Computed values

Within GW (G₀W₀@LDA), MoSeTe (P63mc) (at 4 GPa) (remark: doubtful) is found to have a calculated energy gap of 0.7 eV.
BaCdAs2O7 (P-1) (+3% biaxial strain in the (001) plane) was studied in GGA-PBE, where its calculated energy gap equals 2.6 eV.
ordered Ga0.125Al0.875As0.5Sb0.5 (Cm) (+3% equibiaxial strain in (100), other strain components zero) was studied in MS2, where its calculated energy gap equals 0.7 eV.
Within r²SCAN+rVV10, the Co-Pd-Pt-Ni compound Co2PdPtNi2 (P3m1) (uniaxial ε_[0001] = +1.6%, ε_⊥ = 0) is found to have a calculated energy gap of 0.0 eV.
Within r²SCAN, SbAsNb2O8 (P1) is found to have a calculated energy gap of 2.0 eV.
SrCaTi2O6 (I4mm) was studied in PBEsol+U, where its calculated energy gap equals 2.3 eV.
Within DFT-LDA, CPb9 (I-4) is found to have a calculated energy gap of 0.0 eV.
Within DFT-LDA, Si5Ge3Sn2 (R3m) (at 0.5 GPa) is found to have a calculated energy gap of 0.0 eV.
CeBaNaAsO6 (F-43m) was studied in PBE0, where its calculated energy gap equals 4.4 eV.
Zn2GaAl3O8 (R-3m) (on the lattice of Zn2InAl3O8) was studied in WC, where its calculated energy gap equals 3.1 eV.
Within HSEsol, Ba2HgFeS4 (P4/mmm) (-1% biaxial strain in the (110) plane) is found to have a calculated energy gap of 0.0 eV.
An atomically thin sheet of LaNbSe6 (lanthanum niobium selenide) was studied in GGA-PBEsol, where its calculated energy gap equals 0.0 eV.
TaSi4C5 (P3m1) was studied in r²SCAN+rVV10, where its calculated energy gap equals 0.0 eV.
Cs2HgCl4 (cesium mercury chloride) (P21) ((010) in-plane biaxial strain of -1.6%) was studied in GLLB-SC, where its calculated energy gap equals 5.4 eV.
Within GGA-PBEsol, TiNbC2 (titanium niobium carbide) (R-3m) ([1-100]–[11-20] shear strain: +5.4%) is found to have a calculated energy gap of 0.0 eV.
Within B3LYP, La2YLuO6 (lanthanum yttrium lutetium oxide) (P3m1) ((0001) in-plane biaxial strain of -1%) is found to have a calculated energy gap of 5.4 eV.
ZrWS4 (zirconium tungsten sulfide) (P-6m2) was studied in rev-vdW-DF2, where its calculated energy gap equals 0.0 eV.
Within GGA-PBE, BeS (Fm-3m) is found to have a calculated energy gap of 1.0 eV. Experiment gives BeS (F-43m) a band gap of 5.5 eV.
Within PBE+D3(BJ), Ge3Si3N8 (Pm) (+1% uniaxial strain along [100]) is found to have a calculated energy gap of 3.1 eV.
An atomically thin sheet of ordered SnS0.5Se0.5 (uniaxially strained in-plane by +0.8%, normal to a shortest lattice vector) was studied in HSE06@PBE, where its calculated energy gap equals 1.5 eV.
chalcopyrite CdSiAs2 (I-42d) was studied in mBJ, where its calculated energy gap equals 1.5 eV. As measured, it has a band gap of 1.6 eV.
Within PBE0@PBE, Ga2BiBr (gallium bismuth bromide) (R3m) is found to have a calculated energy gap of 1.6 eV.
H2CdGeO4 (Pm) (-3% equibiaxial strain in (001), other strain components zero) was studied in HSE06@PBE, where its calculated energy gap equals 3.5 eV.
Within PBE+D3(BJ), Al2SeS (P-6m2) (-3.6% biaxial strain in the (0001) plane) is found to have a calculated energy gap of 1.5 eV.